DFT results

[DFT-PBEsol] AlB2-type TaB2 (P6/mmm), -1.2% uniaxial strain along [11-20]: resistivity ρ at 300 K = 9 μΩ-cm [measured: unstrained TaB2 (P6/mmm): resistivity = 14 μΩ cm (298 K, probably sintered sample)]
[PBE+D3] CdMgTe2 (R3m): electron effective mass = 0.11 m0